Calculated properties

| formula | case | theory | remark | initial-state contribution to the O 1s binding energy shift from the average over O atoms in the defect-free film [eV] | initial-state chemical shift of the O 1s XPS binding energy from the same atom's defect-free value [eV] |
|---|---|---|---|---|---|
| amorphous In-Ga-Zn oxide (In:Ga:Zn = 3:1:1) | O atom (bonded to 4 In; 3.77 Å from the defect) at an O vacancy (charge 0; the missing O was bonded to 3 In; nearest metals In at 1.7 Å, In at 2.0 Å, In at 2.6 Å, Zn at 3.3 Å and In at 3.6 Å) | r2SCAN meta-GGA | not checked against measurements; a learned potential made the glass; with the core hole its sign may differ | 0.35 | -0.14 |
| InGaZnO4 (amorphous, low density, 5.53 g/cm³) | O atom (bonded to 1 Ga and 3 Zn; 4.00 Å from the defect) at interstitial H (charge +1; as a hydroxyl; nearest metals Zn at 2.4 Å, Zn at 2.4 Å, Zn at 2.4 Å, Ga at 2.4 Å and In at 2.7 Å) | r2SCAN meta-GGA | not checked against measurements; a learned potential made the glass; without the cell's charged background, about 0.2 eV higher per unit of positive charge; with the core hole its sign may differ | 0.43 | 0.07 |
| amorphous phase of In-Ga-Zn-O with 4:1:1 cation stoichiometry | O atom (bonded to 2 In and 2 Zn; to 2 In and 1 Zn without the defect; 3.65 Å from the defect) at an O vacancy holding one H (charge -1; as H on metal; the missing O was bonded to 4 In; nearest metals Ga at 1.7 Å, In at 1.7 Å, In at 1.8 Å, In at 3.2 Å and Zn at 3.6 Å) | r2SCAN meta-GGA | not checked against measurements; a learned potential made the glass; it may ionize in a larger cell; metals trap two of the electrons, and in HSE06 such forms are almost never as stable as charge +1; without the cell's charged background, about 0.2 eV higher per unit of positive charge; with the core hole its sign may differ | -0.01 | 0.31 |
| a-GaZnO (Ga:Zn = 2:1) | O atom (bonded to 4 Ga; 3.46 Å from the defect) at an O vacancy holding two H (charge +2; as one H on metal and a hydroxyl; the missing O was bonded to 3 Ga; nearest metals Ga at 1.6 Å, Ga at 2.0 Å, Ga at 2.3 Å, Zn at 3.1 Å and Ga at 3.2 Å) | r2SCAN meta-GGA | not checked against measurements; a learned potential made the glass; without the cell's charged background, about 0.2 eV higher per unit of positive charge; with the core hole its sign may differ | 0.89 | 0.40 |
| amorphous Ga-Zn oxide (Ga:Zn = 1:1) | O atom (bonded to 1 Ga and 3 Zn; 3.11 Å from the defect) at an O vacancy (charge 0; the missing O was bonded to 2 Ga and 1 Zn; nearest metals Ga at 1.4 Å, Zn at 1.8 Å, Ga at 2.1 Å, Ga at 3.3 Å and Zn at 3.3 Å) | r2SCAN meta-GGA | not checked against measurements; a learned potential made the glass; with the core hole its sign may differ | -0.04 | -0.10 |
| amorphous phase of In-Ga-Zn-O with 1:3:2 cation stoichiometry | O atom (bonded to 2 Ga and 1 Zn; 3.45 Å from the defect) at an O vacancy (charge +2; the missing O was bonded to 3 Ga; nearest metals Ga at 2.3 Å, Ga at 2.6 Å, Ga at 2.8 Å, Ga at 2.8 Å and Zn at 2.9 Å) | r2SCAN meta-GGA | not checked against measurements; a learned potential made the glass; without the cell's charged background, about 0.2 eV higher per unit of positive charge; with the core hole its sign may differ | 0.01 | -0.01 |
| amorphous phase of In-Ga-Zn-O with 4:2:3 cation stoichiometry | O atom (bonded to 1 In and 2 Zn; 3.56 Å from the defect) at an O vacancy holding one H (charge +1; as H on metal; the missing O was bonded to 3 In and 1 Zn; nearest metals In at 2.1 Å, In at 2.3 Å, Zn at 2.3 Å, In at 2.4 Å and Zn at 3.2 Å) | r2SCAN meta-GGA | not checked against measurements; a learned potential made the glass; without the cell's charged background, about 0.2 eV higher per unit of positive charge; with the core hole its sign may differ | -0.48 | 0.11 |
| amorphous phase of In-Ga-Zn-O with 1:1:2 cation stoichiometry | O atom (bonded to 3 In and 1 Zn; 3.55 Å from the defect) at interstitial H (charge -1; as a hydroxyl; nearest metals Zn at 2.3 Å, In at 2.5 Å, In at 2.8 Å, Zn at 2.8 Å and Ga at 3.1 Å) | r2SCAN meta-GGA | not checked against measurements; a learned potential made the glass; it may ionize in a larger cell; metals trap two of the electrons, and in HSE06 such forms are almost never as stable as charge +1; includes a lasting rearrangement of the glass; without the cell's charged background, about 0.2 eV higher per unit of positive charge; with the core hole its sign may differ | 0.35 | 0.50 |